When *RuCl3 → *RuCl2 + *Cl on the Al/Ru-terminated RuAl(110) facet is calculated with harmonic transition-state theory on rev-vdW-DF2 (remark: this method missed its lab check on barriers), the log10 of the forward rate constant in s⁻¹ (200 °C) is 11.4, the log10 of the forward rate constant in s⁻¹ (300 °C) is 11.6, the log10 of the forward rate constant in s⁻¹ (400 °C) is 11.8 and the log10 of the backward rate constant in s⁻¹ (300 °C, per site at unit coverages) is 7.4.
We ran hybrid DFT (HSE06) on a Si dangling bond (backed by two C and one N) with P in place of the Si near the interface of nitrided SiO2 on 4H-SiC(11-20) (0.7 Å into the 4H-SiC from interface 2) (remark: one site in one model) and found that its net spin moment (charge state +2) is 0.00 μB, its length of the P atom's shortest bond, to N (charge state +2) is 1.622 Å and its intrinsic atomic orbital (IAO) charge of the P atom (charge state +2) is 1.40 e.
When the etch step *GeBr2 + HBr(g) → *GeBr2-Br + H (on 1 O) (HBr splitting its H-Br bond; once the site has reacted with 2 HBr) on rutile-structured GeO2 (110) surface without adsorbates (in-plane cell area of 1.07 nm²) is calculated with RPBE//r²SCAN+rVV10 (remark: not checked against measurements; sensitive to the slab's thickness), the activation barrier (from the adsorbed state) is 0.85 eV, the transition-state energy (relative to the separated reactants) is 0.92 eV and the overall barrier (largest rise from any state to a later one) is 0.92 eV.
We ran rev-vdW-DF2 on the dissociation of adsorbed CH3CH2I into adsorbed CH2CH2I and H on F-precovered Mo(110) (10.7 F atoms per nm²) (A = 1.12 nm²) (remark: not checked against measurements; the layer rearranges into a higher form than its reference, and a lower one may exist; an adsorbed state may be short-lived; the layer has a lower arrangement that the search missed) and found that its reaction energy (each species adsorbed separately) is -0.09 eV.
We ran r²SCAN molecular dynamics on the recoil ejection of OH from the surface of hydroxylated anatase TiO2(001), with 4.7 terminal OH per nm² (OH with 1 O-Ti bond to the surface given 5.724 eV of translational energy straight out along the normal, its O starting 0.75 Å under the highest atom, single run in a 1.28 nm² cell at 0 K) and found that its rise of the OH (at 6.93 fs) is 0.53 Å, its rise of the OH (at 15.15 fs) is 1.06 Å, its rise of the OH (at 24.15 fs) is 1.51 Å, its rise of the OH (at 37.65 fs) is 2.03 Å and its rise of the OH (at 54.15 fs) is 2.50 Å.
We ran LAK on r²SCAN geometries on an O atom (bonded to 2 Ga and 1 Zn; 3.49 Å from the defect) at interstitial H (charge -1; as H on metal; nearest metals Zn at 1.6 Å, Zn at 1.7 Å, Ga at 2.8 Å, Ga at 3.3 Å and Zn at 3.4 Å) in amorphous Ga-Zn oxide (Ga:Zn = 1:1) (remark: such values missed their lab check; a learned potential made the glass; usually not the lowest form at this charge; includes a lasting rearrangement of the glass) and found that its quadrupole coupling C_Q of ¹⁷O is 4.26 MHz.
When the recoil ejection of TiH from the surface of pristine TiN(100) after an uptake of 5.6 H atoms nm⁻² (outward normal recoil of the entire TiH group, E = 8.847 eV (4 Ti-N + 1 Ti-H bonds to the substrate, Ti depth 2.19 Å from the topmost atom), 0.71 nm² lateral cell, 0 K, 1 trajectory) is calculated with r²SCAN molecular dynamics, the greatest force pulling the TiH back is 3.60 eV/Å, the rise of the TiH at the greatest force is 1.33 Å, the angle of its flight from the normal (as the TiH comes clear) is 25 degrees, the kinetic energy of its lateral motion (as the TiH comes clear) is 0.14 eV, the kinetic energy of its rotation and vibration (as the TiH comes clear) is 0.01 eV and the kinetic energy of the slab (as the TiH comes clear) is 0.55 eV.
We ran DD-PBE0 on HSE06 geometries on Al on Si's site next to Si on C's site in 4H-SiC (P63mc) (4H polytype, charge 0, spin 1/2, on the quasi-cubic site of C and the quasi-cubic site of Si, about C3v symmetry, nucleus: Si with 4 C at 1.87 to 1.92 Å, 4.73 Å from the atom with the most spin, mean of 3 alike) and found that its net spin on the atom (in its Voronoi cell) is 0.014 electrons.
We ran DFT (r2SCAN) on an O atom (bonded to 2 In and 2 Zn; 3.25 Å from the defect) at an O vacancy (charge 0; the missing O was bonded to 2 Ga and 1 Zn; nearest metals Ga at 1.6 Å, Ga at 1.7 Å, Zn at 2.7 Å, Ga at 3.4 Å and Zn at 3.5 Å) in a-InGaZnO (In:Ga:Zn = 2:3:1) (remark: not checked against measurements; a learned potential made the glass; with the core hole its sign may differ) and found that its initial-state O 1s binding-energy shift (relative to its element's mean in the defect-free film) is -0.23 eV and its initial-state O 1s binding-energy shift (relative to the same atom without the defect) is 0.05 eV.
We ran r²SCAN+rVV10 on rescaled r²SCAN geometries on fluorine trapped by the zirconium vacancy in ZrB2 (#191) (fluorine with 1 B in its first coordination shell) (remark: not checked against measurements) and found that its binding energy of interstitial F to the vacancy (positive if they attract, without zero-point energy) is 3.10 eV and its binding energy of interstitial F to the vacancy (positive if they attract, with zero-point energy from r2SCAN) is 3.13 eV.
We ran HSE06 on r²SCAN geometries on an In atom (bonded to 6 O; to 5 O without the defect; 3.65 Å from the defect) at an O vacancy with one H 2.1 Å away (charge -1; as H on metal; the missing O was bonded to 3 Ga; the metals nearest to the vacant site are Ga at 1.7 Å, In at 1.7 Å, Ga at 2.7 Å, Ga at 3.3 Å and Ga at 3.4 Å) in amorphous InGaO_x (In/Ga = 1/1) (remark: such values missed their lab check, which had only other elements; a learned potential made the glass; metals trap two of the electrons, and in HSE06 such forms are almost never as stable as charge +1; includes a lasting rearrangement of the glass) and found that its quadrupole coupling C_Q of ¹¹⁵In is 163 MHz.
We ran DFT (r2SCAN) on a lithium–iron defect pair (Li(Ga)–Fe(Ga)) in beta-Ga2O3 (#12) (ground-state structure at each charge state q) (remark: not checked against measurements) and found that its relaxation volume (charge -2, Fermi level at the valence band top) is 5.4 Å³ and its relaxation volume (charge -2, Fermi level at the conduction band bottom) is -9.0 Å³.